Computed values

[r2SCAN] Y₂GeSiO₇ (space group No. 8), uniaxial [001] strain of +1.5%: calculated lowest direct bandgap = 5.119 eV